Computed values

At the PBE0-D3(BJ)//ωB97X-D3(BJ) level, gaseous Ni(SiClF2)(tmeda)Cl (tmeda: tetramethylethylenediamine) shows a singlet–triplet gap (ET − ES) of -0.7 kJ/mol.

According to r2SCAN ΔSCF on r2SCAN+rVV10 geometries, a Zr atom (bonded to 4 Cl, and to 2 N of the surface) of intact adsorbed ZrCl4 on bare GaN (10-10) substrate (adsorbed at an areal density of 1.01/nm²) (remark: not checked against measurements; less sure, as electrons probably drifted into a level that the hole pulls down; less sure for a transition metal in a compound) has a zirconium 3d5/2 core-electron binding energy shift (ΔCEBE) from Zr bonded to 4 Cl in gaseous ZrCl4 of -2.18 eV and a Zr 3d5/2 core-level shift minus its initial-state part, relative to Zr bonded to 4 Cl in gas-phase ZrCl4 of -2.02 eV.

According to r2SCAN-D4/SMD//B3LYP-D4, the aqueous cleavage of the Si-N bond of SiF3-NHSiH3 (a cluster model of silicon nitride) by water (4 further explicit waters, in pure water, associative path) (remark: this method missed its lab check) has a Gibbs free energy of the reactant complex relative to the separated reactants at 25 °C of 19.5 kJ/mol, a ΔG of the first intermediate (adduct) vs. separated reactants at 25 °C of 1.0 kJ/mol, a Gibbs energy ΔG of the 2nd intermediate (addition complex) relative to the infinitely separated reactants at 25 °C of -2.9 kJ/mol, a Gibbs free energy of TS3 (H transfer) relative to the separated reactants at 25 °C of -3.0 kJ/mol, a free energy of adduct intermediate IM3 with respect to the isolated reactants at 25 °C of -16.1 kJ/mol and a ΔG of the product complex vs. separated reactants (25 °C) of -48.9 kJ/mol.

At the optB88-vdW//rev-vdW-DF2 level, SiH3 adsorbed on the Si-terminated TaSi2(10-12) surface precovered with 11.8 Si atoms/nm² (surface cell area 1.53 nm²) (remark: the same calculation in rev-vdW-DF2 missed its lab check on clean surfaces) shows a formation energy w.r.t. SiH4(g) + H2(g) of -0.85 eV and an E_ads − E_ads(clean surface), positive if weaker of -0.02 eV.

At the G0W0@ωB97X-D3(BJ)//ωB97X-D3(BJ) level, gaseous SiCl3(OiPr) (name: trichloro(isopropoxy)silane) shows an EB of occupied level 13 (numbered from the HOMO, degenerate levels grouped) of 16.1 eV, an EB of occupied level 14 (numbered from the HOMO, degenerate levels grouped) of 16.7 eV and an EB of occupied level 15 (numbered from the HOMO, degenerate levels grouped) of 18.5 eV.

According to r2SCAN+rVV10, O3 adsorbed on fluorinated monoclinic ZrO2(001), with 7.5 bridging F per nm² (coverage 0.93 per nm², intact) (remark: not checked against measurements) has an E_ads (negative for stable adsorption) of -0.74 eV.

At the DD-RSH-CAM level, Pd on Sc's site in cubic Sc2O3 [Ia-3] (on the 8a site with 6 O neighbours at a mean 2.12 Å) shows a distance between Pd and its nearest neighbor O in the -2 charge state of 2.32 Å, a Δr(Pd) from the lattice site, q = -2 of 0.00 Å, a distance between Pd and its nearest neighbor O in the -3 charge state of 2.11 Å and a Δr(Pd) from the lattice site, q = -3 of 1.08 Å.

At the r2SCAN+rVV10 level, the reaction Si-O + H2S → Si-SH + H-O of one molecule with one Si-O bond in non-crystalline Si2N2O (scission of one 1.63 Å bond chosen for its low-lying transition state, with 3 O and 1 N around the attacked silicon and 2 Si subtending 122° at the leaving oxygen) (remark: not checked against measurements; a learned potential made the glass) shows a ΔE(free molecule + empty glass → pre-reaction complex) of 0.03 eV.

According to HSE06 hybrid DFT, an Al–Ta defect pair (Al_Hf–Ta_Hf) in HfZrO4 (HZO) [Pc] (chemically ordered alloy, most stable configuration at every charge state) (remark: not checked against measurements) has a formation energy change ΔE_form of the defect in charge state 0 for a -1.5% hydrostatic change in cell volume of -137 meV, a formation energy change ΔE_form of the defect in charge state 0 for a +1.5% hydrostatic change in cell volume of 112 meV, a ΔE_form (-2% biaxial strain, (001) plane, q = 0) of -278 meV, a ΔE_form (+2% biaxial strain, (001) plane, q = 0) of 54 meV, a change in defect formation energy at -1% strain under uniaxial stress along [100], charge state 0 of 7 meV and a change in defect formation energy at +1% strain under uniaxial stress along [100], charge state 0 of -30 meV.

At the HSE06 hybrid DFT level, interstitial-type F defect near the boundary of non-crystalline Al2O3 on non-crystalline InGaZn4O7 (host a-Al2O3, depth from interface 1: 5.3 Å, bonded neighbors: 2 Al at q = +1, 1 Al at q = -1) (remark: one site in one model; the glass itself may hold the carrier; includes a wider rearrangement of the stack; involves a charge at which the stack's own anions bond to each other; its depth differs with its charge; this method missed its lab check; includes rebonding) shows a ΔQ (+1/-1) of 23.2 amu^½ Å.

At the r2SCAN+rVV10 level, Sc,V co-doped antipolar orthorhombic Pbca HfO2 with 6.25% Sc and 6.25% V on the cation sites (cell and ions relaxed to zero stress, single Hf28Sc2V2O64 SQS cell) shows a mean net Bader charge of Sc of 2.13 e, a mean net Bader charge of Hf of 2.73 e, a mean net Bader charge of V of 2.35 e and a mean net Bader charge of O of -1.33 e.

At the PBEsol + non-self-consistent spin-orbit coupling on rescaled r2SCAN geometries level, a freestanding (0001) thin film (t = 1.47 nm) of Ta2N (ditantalum nitride) [P-3m1] (atomic layers: 9, termination: Ta on N (both faces), unrelaxed first interlayer spacing: 1.26 Å, temperature: 300 K, current direction: [11-20]) (remark: not checked against measurements) shows a ballistic Landauer conductance per width of 9.50 G₀/nm, a ballistic conductance per unit cross-sectional area of 0.503 ×10¹⁵ S/m², a ballistic conductance per area normalized to the bulk value of 0.768 and a conductivity relative to bulk at the same constant relaxation time of 0.541.

At the r2SCAN meta-GGA level, a freestanding (112) thin film (t = 0.66 nm) of NbP (niobium phosphide) [I4_1md] (6 atomic layers thick, inequivalent surfaces, Nb-terminated top covered by an ordered fluorine overlayer at 3.4 atoms nm⁻²) (remark: magnetic here, unlike the bulk, perhaps spuriously; functionals differ widely on its moments; another spin state competes) shows a DOS(EF) normalised by the number of atoms in the conductor of 0.625 states/(eV atom).

According to LAK with a full core hole on r2SCAN geometries, an O atom (neighbours Ga at 1.83 Å (which has 4 O), In at 2.10 Å (6 O), In at 2.21 Å (6 O)) in a-In–Ga–Zn–O with cation ratio In:Ga:Zn = 2:1:1 (sample 5, generated by quenching, no defect introduced, smeared by 1 eV, energy axis anchored to the peak position measured for ZnO) (remark: not checked against measurements; a learned potential made the glass) has an O K-edge σ_abs at peak 1 of 3 of 1.19 Mb, an O K-edge XAS peak cross-section (peak 2 of 3) of 0.63 Mb and an O K-edge XANES peak cross-section (peak 3 of 3) of 0.51 Mb.

At the r2SCAN meta-GGA level, (01-12) cleavage of Pd2Al3 intermetallic [P-3m1] (D5₁₃ (Ni2Al3 prototype), 1.93 Å interplanar cut, mixed Pd-Al termination on both sides) (remark: the indices depend on the axes' setting, which may be turned 180° about c from the usual one) shows a decohesion stress at 0.15 Å opening without atomic relaxation of 11.7 GPa, a decohesion stress at 0.3 Å opening without atomic relaxation of 18.4 GPa, a decohesion stress at 0.45 Å opening without atomic relaxation of 21.6 GPa, a decohesion stress at 0.6 Å opening without atomic relaxation of 22.3 GPa, a decohesion stress at 0.8 Å opening without atomic relaxation of 21.1 GPa and a decohesion stress at 1.05 Å opening without atomic relaxation of 18.0 GPa.

According to HSE06 ΔSCF on r2SCAN+rVV10 geometries, a surface Si atom (bonded to Si and 2 Ge, and to Si of the adsorbate; level with the adsorbate-free surface's top heavy atom) beside the adsorbed product of the step Si-H* + SiH3(NiPr2) → Si-SiH3* + HNiPr2 on H/Si0.5Ge0.5(100)-(2×1) with two H per dimer, one on each atom (adsorbed at an areal density of 0.82/nm²) (remark: its lab check passed, but had no case like this; one random arrangement of the alloy; the product may have lower forms) has a BE(Si 2p3/2) relative to E_vac of the surface prior to adsorption (single-line experimental calibration) of 104.03 eV and a Si 2p3/2 binding energy shift relative to the substrate peak of 0.03 eV.

At the r2SCAN-D4/SMD//B3LYP-D4 level, HO2⁻ cleavage of the Si-O bond in Si(CH3)2(OH)-OSi(OH)3, a cluster model of low-k organosilicate glass, in aqueous solution with the O-O bond of HO2⁻ retained (1 M etchant, 3 more waters treated explicitly, associative channel) (remark: this method missed its lab check) shows a Gibbs free energy of the reactant complex relative to the separated reactants at 25 °C of -27.4 kJ/mol, a Gibbs free energy difference ΔG at 25 °C of transition state 1 (Si-O formation accompanied by H transfer) with respect to the sum of the isolated reactants of 34.8 kJ/mol, a Gibbs free energy of the intermediate (adduct) relative to the separated reactants at 25 °C of 21.0 kJ/mol, a free energy of the second transition state (Si–O bond breaking) relative to the isolated reactants at 25 °C of 42.8 kJ/mol and a ΔG of the product complex vs. separated reactants (25 °C) of -9.4 kJ/mol.

According to r2SCAN meta-GGA, Ni incorporated on the Mg sublattice (Ni_Mg) in MgO (magnesium oxide) (M_tot = 0 μ_B at q = +2, M_tot = 1 μ_B at q = +1) (remark: this method missed its lab check) has a double donor level (+/2+) above Ev of 0.33 eV and a double donor level (+/2+) below Ec of 5.36 eV.

According to collision-limit rate theory on CCSD(T)//ωB97X-D3(BJ), the gas-phase reaction of ZrF4 with (CH3)3CNH2 to form Zr((CH3)3CNH)F3 by proton transfer and HF elimination (remark: the same calculation in ωB97M-V missed its lab check on rates; no saddle was found, and the real rate may be far lower) has an upper-bound log₁₀[k∞(100 °C)/(cm³ molec⁻¹ s⁻¹)] of -22.6, an upper-bound log₁₀[k∞(200 °C)/(cm³ molec⁻¹ s⁻¹)] of -20.0, an upper-bound log₁₀[k∞(300 °C)/(cm³ molec⁻¹ s⁻¹)] of -18.3 and an upper-bound log₁₀[k∞(400 °C)/(cm³ molec⁻¹ s⁻¹)] of -17.1.

According to HSE06 hybrid DFT, a nitrogen dangling bond with two Si neighbours and one Ga neighbour plus an added F atom, near the interface of Si3N4 grown on the polar faces of GaN (interface 1 between GaN (Ga face, (0001)) and amorphous Si3N4, 1.3 Å into the Si3N4) (remark: one site in one model; a lower structure may be missing; the passivant doesn't stay bonded at the defect; the defect moves or rebonds away from this site; this method missed its lab check) has an E(-1/-2) − EV, with EV of GaN of 1.36 eV.

According to LAK on r2SCAN geometries, Zn2SnO4 (P4122) with Ti on 6.25% of the Zn sites (1.5×10²¹ cm⁻³) (periodic array of neutral dopants, site beside 6 O, at the undoped r2SCAN lattice, site symmetry 2, no spin-orbit coupling) (remark: not checked against measurements) has an energy shift on doping of the lowest component of the split valence band maximum in the majority-spin channel of -0.412 eV, a share of the majority-spin VBM spectral weight carried by the lowest split level of 11 %, a doping-induced valence-band-edge shift ΔEv for the second-lowest split component (majority spin) of -0.081 eV, a spectral weight of the next-to-lowest majority-spin level formed by the splitting of the top of the valence band of 44 %, a shift on doping of the third-lowest level into which the valence band edge splits, majority spin of 0.018 eV and a spectral weight of the third-lowest level into which the valence band edge splits, majority spin of 30 %.

According to PBEsol on HSE06 geometries, C on the Si site neighboring vanadium incorporated on the Si sublattice in 4H-silicon carbide (4H polytype, charge 0, spin 1/2, on the quasi-cubic site of Si and the quasi-cubic site of Si, about C1 symmetry, nucleus: Si with 4 C at 1.87 to 1.89 Å, 3.14 Å from the atom with the most spin) (remark: the isotropic part lacks core polarization) has an isotropic hyperfine interaction with the ²⁹Si nucleus of -35.5 MHz and an anisotropic part b of the silicon-29 hyperfine interaction (where A∥ = a + 2b) of -2.27 MHz.

According to RPBE//rev-vdW-DF2, CH3CH2I* → CH3CHI* + H* on Rh(111) with 2.5 nm⁻² of preadsorbed N,N'-dimethylacetamidinate (1.57 nm² cell, Me-amd: N,N'-dimethylacetamidinate) (remark: the barrier may be too high, as the path starts above the reactants' lowest state; the reactant is unbound in this method, so this means little) has an Ea from the adsorbed reactant of 1.84 eV.

According to BEEF-vdW on rev-vdW-DF2 geometries, an ordered monolayer of the silanetriol C6H8O3Si (O-H* + R-Si(OH)3 → O-Si(OH)2R* + H2O, R = phenyl) on hydroxylated wurtzite ZnO(0001), with 5.6 bridging OH per nm² (packing density 3.7 molecules/nm², 2 per supercell) (remark: not checked against measurements; the polar slab has an unscreened field; the silanes aren't cross-linked; protons moved, so the layer isn't quite the equation's product; includes a rearrangement of the surface) has a per-molecule reaction energy ΔEr (from the uncoated surface and gaseous reactant, ΔEr < 0 favorable) of -1.44 eV.

At the DD-RSH-CAM level, Ti in an interstitial position (Ti_i) in stibnite antimony trisulfide [Pnma] (remark: a lower state may be missing; less sure for a partly filled d or f shell; this method missed its lab check) shows a transition level (3+/4+) above Ev of 0.59 eV and a transition level (3+/4+) below Ec of 1.22 eV.

According to rev-vdW-DF2 on r2SCAN+rVV10 geometries, the reaction Ge-O + CH3OH → Ge-OCH3 + H-O of one molecule with one Ge-O bond in non-crystalline GeO2 (at the bond with the lowest TS energy found) (remark: barely checked against measurements; a learned potential made the glass; probably about 0.2 eV too low, to judge by coupled cluster on molecules; the attacked bond doesn't fully break) has a ΔE‡ relative to the molecule's lowest minimum beside the bond of 0.47 eV.

According to LC-ωPBE-D3(BJ)/SMD//B3LYP-D4, Si-N bond breaking by aqueous N(CH3)4⁺/OH⁻ etchant in the Si nitride model cluster Si(NHSiH3)F2-NHSiH3 (3 extra explicit H2O, [preassociated etchant] = 1 M, associative mechanism) (remark: this method missed its lab check; in ωB97M-V/SMD it lies below a neighboring minimum, so is no barrier from that side; the vibrations don't confirm a saddle) has a Gibbs free energy difference ΔG at 25 °C of transition state 1 (Si-O formation accompanied by H transfer) with respect to the sum of the isolated reactants of 27.7 kJ/mol.

At the RPBE level, cobalt atom replacing aluminum at the Σ3 [1-10](111) symmetric tilt grain boundary in IrAl of CsCl type (area per solute atom of 0.62 nm²) (remark: not checked against measurements) shows a lowest segregation energy, referenced to a substitutional site in bulk IrAl (negative values favour segregation) of 0.31 eV.

According to rev-vdW-DF2//r2SCAN+rVV10, the reaction C2H5* → H* + C2H4(g) (β-hydride elimination; the group's β H atom goes to a surface Sb atom that is bonded to its site) at two bonded surface atoms (Al-C2H5 and bare Sb) on otherwise clean AlSb(110) (1.61 nm² cell) (remark: not checked against measurements) has a reaction energy ΔEr to the isolated products of 1.93 eV, a reaction energy ΔE before by-product desorption, products adsorbed of 1.40 eV and an energy of desorption of the gaseous product of 0.54 eV.

At the harmonic transition-state theory on r2SCAN+rVV10//rev-vdW-DF2 level, the reaction CH2C(C)O* → CH2CC* + O* on Al/Cu-terminated η2-CuAl(001) (axes b < c < a) (remark: the same calculation in rev-vdW-DF2 missed its lab check on barriers; the surface itself rearranges) shows a log10 of the forward rate constant in s⁻¹ at 200 °C of -1.2, a log10 of the forward rate constant in s⁻¹ at 300 °C of 1.4, a log10 of the forward rate constant in s⁻¹ at 400 °C of 3.2 and a log10 of the reverse rate coefficient in s⁻¹ per surface site at 300 °C, for unit coverages of the reacting species of 1.7.

According to r2SCAN ΔSCF on r2SCAN+rVV10 geometries, a surface O atom (bonded to H and Si, and to Si of the adsorbate; donating an H bond to O; 0.1 Å below the adsorbate-free surface's top heavy atom) beside intact adsorbed SiF2 on α-quartz SiO2(0001) surface at a geminal hydroxyl coverage of 9.7 nm⁻² (adsorbed at an areal density of 0.70/nm²) (remark: its lab check passed, but had no case like this) has a BE(O 1s) relative to E_vac of the surface prior to adsorption (single-line experimental calibration) of 538.85 eV, an O 1s binding energy shift relative to the substrate peak of 0.84 eV, an O 1s CLS in the initial-state approximation, relative to the substrate peak of 0.86 eV and an O 1s XPS shift due to final-state effects, measured from the substrate's own peak of -0.02 eV.

According to HSE06 on r2SCAN geometries, a Zn atom (bonded to 4 O and 1 H; to 4 O without the defect; 2.19 Å from the defect) at interstitial H (charge -1; as H on metal; nearest metals Ga at 1.6 Å, Zn at 2.2 Å, Ga at 2.5 Å, Zn at 2.9 Å and Zn at 3.0 Å) in non-crystalline Ga-Zn oxide of metal composition Ga:Zn = 1:1 (remark: such values missed their lab check; a learned potential made the glass; usually not the lowest form at this charge) has a ⁶⁷Zn quadrupolar coupling constant C_Q of -19.5 MHz.